First-principles data

Ba2SnB6S12 [R-3] by r2SCAN => rigidity modulus 11 GPa, modulus of elasticity 30 GPa
Mg5W2N7 [P-1] by r2SCAN => net spin moment 0.00 Bohr magnetons per atom
BaSrSc6Ti2Os6Sb2 [P4/nmm] by r2SCAN => D_calc 8.65 g/cm^3, energy relative to the most stable decomposition products 4 meV per atom, E_coh per atom 5.79 eV atom⁻¹, N(E_F) 0.47 per eV per atom
Ti2Si3Se [Cmcm] by r2SCAN => E_form -0.74 eV atom⁻¹
MgZnTe2 [P-4m2] by r2SCAN+rVV10 => E_form -0.76 eV atom⁻¹
WNiPt [P2_1/m], (010) face, no spin by r2SCAN => electron work function 5.28 eV
BaLaTh2Sb3Te [P4/mmm] by r2SCAN => rigidity modulus 31 GPa, modulus of elasticity 80 GPa
Y2HfO5 [C2/c] by HSE06 (remark: without LO-TO splitting) => top zone-centre optical mode 719 1/cm